DFT results

MACE-MPA-0 (machine-learned potential) predicts that ordered YTa0.5Nb0.5O4 (space group C2) has a mean atomic volume of 12.8 A^3/atom.
PBE gives the (001) facet of Nb3Mo4 (space group C2/m) (14.2 Å film) a surface formation energy of 2.90 J m⁻².
PBE predicts that IrRu3 (space group Imm2) has a near-Fermi-level density of states (DOS, window half-width ≈ 0.4 eV) of 0.811 states/eV per atom.
r2SCAN gives the (001) facet of Mo (15.8 Å film) an electron work function of 3.78 eV. Measurements on the (001) surface of Mo (Im-3m) find a work function of 4.5 eV (single crystal, (001) face, thermionic emission).
PET-OMAD-S (machine-learned potential) predicts that the (100) surface of ε-Cu3Sn (space group Pmmn) (8.5 Å film) has a surface formation energy of 1.03 J m⁻².
PBEsol predicts that the (110) facet of ordered Sc0.5Al0.5N (space group P4/mmm) (4.3 Å film) has a surface formation energy of 1.24 J m⁻².
PBE predicts that anatase-type ZrO2 has an a-axis length of 4.031 angstrom, a c-axis lattice parameter of 10.76 angstrom, a calculated density of 4.681 g/cm3, a ⟨dNN⟩ of 2.083 angstrom and an average bond length from Zr to its 6 closest atoms of 2.110 angstrom. Experimentally, ZrO2 (α, P21/c) has a density of 5.68 g/cm³.
PBE gives the (100) facet of ε-Ti2N (space group P42/mnm) (9.9 Å film) a near-Fermi-level density of states (DOS, window half-width ≈ 0.2 eV) of 1.070 states/eV per atom.
LDA predicts that the (001) facet of B1 ZrN (9.1 Å film) has an electron work function of 2.59 eV. Experiment gives ZrN (Fm-3m) a work function of 3.9 eV.
r2SCAN predicts that ZrTiN2 (space group P4/mmm) has a near-Fermi-level density of states (DOS, window half-width ≈ 0.4 eV) of 0.410 states/eV per atom.
HSE06@PBE predicts that the (100) surface of Ga2AlAs2Sb (space group I-4m2) (8.4 Å film) has a calculated direct gap Eg,dir of 1.395 eV.
PET-OMat-S (machine-learned potential) gives KTlBr2 (space group P-3m1) a mean atomic volume of 38.4 A^3/atom.
r2SCAN predicts that LiMnAsO4 (space group Pnma) (remark: not the ground state) has a total magnetic moment per atom of 0.71 μB per atom.
PBE gives the (100) facet of Nb3B2 (space group P4/mbm) (9.3 Å film) a near-Fermi-level density of states (DOS, window half-width ≈ 0.2 eV) of 0.547 states/eV per atom.
r2SCAN predicts that the (11-20) surface of Pb4C3Ge (space group P3m1) (9.8 Å film) has an electron affinity (EA) of 4.21 eV.
r2SCAN+rVV10 predicts that Ta2Nb2C3 (space group R3m) has a near-Fermi-level density of states (DOS, window half-width ≈ 0.4 eV) of 0.326 states/eV per atom.
rVV10 gives an ultrathin sheet of GeSb2Se2Te2 (space group R3m) (1 layer) (remark: doubtful) an ionization potential (IP) of 5.25 eV.
PET-OMat-S (machine-learned potential) predicts that the (010) surface of ZrTiSi2 (space group Pmc21) (10.3 Å film) has a surface formation energy of 2.13 J m⁻².
PBE0@PBE predicts that the (0001) surface of beta-Si3N4 (space group P63/m) (4.4 Å film) has an electron affinity (EA) of 3.79 eV. Experimentally, Si3N4 (amorphous) has an electron affinity of 2.1 eV.
LDA gives the (110) facet of ordered Sn0.25Si0.25Ge0.5 (space group I-42d) (6.3 Å film, hydrogen-capped) an electron affinity (EA) of 3.07 eV.
r2SCAN gives the (100) surface of ThPt2Si2 (space group P4/nmm) (4.3 Å film) a ⟨dNN⟩ of 2.530 angstrom, a slab thickness d between the centres of the outermost atoms of 2.555 angstrom and a smallest interatomic separation of 2.391 angstrom.
PBE predicts that a neutral zirconium-site vacancy (V_Zr) (site 3 of 3) in ordered Hf0.25Zr0.75O2 (space group P1) (36-atom cell) has a mean outward displacement of first-shell atoms from the defect site of 0.205 angstrom and a greatest distance moved by any host atom of 0.620 angstrom.
LDA gives B substituting for Si (site 2 of 4) in Ge2Si (space group Pm) (1 in 8) (remark: doubtful: it includes the strain energy of another functional's geometry) a substitution energy of 0.71 eV.
LDA gives a neutral hydrogen interstitial defect (H_i) in ZnO (space group F-43m) (32-atom cell) a calculated widest gap in the density of states around EF of 0.760 eV and a calculated energy separation between the highest filled and lowest empty states of 0.000 eV. Experimentally, undoped ZnO (zinc blende, F-43m) has a band gap of 3.27 eV.
PBEsol+D3(BJ) gives BaSr2Hg3 (space group P-3m1) a mean atomic volume of 29.9 A^3/atom.
PBE gives a neutral antimony-site vacancy (V_Sb) in breithauptite (NiSb) (48-atom cell) a mean outward displacement of first-shell atoms from the defect site of 0.049 angstrom and a greatest distance moved by any host atom of 0.105 angstrom.
PBEsol gives the (111) surface of Fe3Ge (space group Pm-3m) (6.2 Å film) a ⟨dNN⟩ of 2.490 angstrom, a slab thickness d between the centres of the outermost atoms of 4.519 angstrom and a smallest interatomic separation of 2.477 angstrom.
PBEsol predicts that the (010) surface of Cu2InAlO4 (space group C2/m) (6.1 Å film) has a ⟨dNN⟩ of 1.857 angstrom, a slab thickness d between the centres of the outermost atoms of 4.740 angstrom and a smallest interatomic separation of 1.765 angstrom.
PBEsol predicts that Hf substituting for Sc (6-fold site) in Sc2ZnO4 (space group R3m) (1 in 8) has an a-axis length of 3.363 angstrom, a c-axis lattice parameter of 25.94 angstrom, a mean dopant-site bond length (CN = 6) of 2.143 angstrom and a lattice volume change on a per-atom basis of 0.051 %.
PBE predicts that a (11-20) film of MgZnSe2 (about 8 Å thick) has an ionization potential (IP) of 6.08 eV.
rVV10 gives a neutral Te-on-Se antisite in SnWS2TeSe (space group P3m1) (24-atom cell) a mean outward displacement of first-shell atoms from the defect site of 0.207 angstrom and a greatest distance moved by any host atom of 0.581 angstrom.
PBEsol predicts that ZnTe (space group F-43m) has an a-axis length of 6.065 angstrom, a calculated density of 5.747 g/cm3, a ⟨dNN⟩ of 2.626 angstrom and a smallest interatomic separation of 2.626 angstrom. In the lab, ZnTe (F-43m) shows a = 6.101 Å and a density of 5.67 g/cm³ (cubic, single crystal).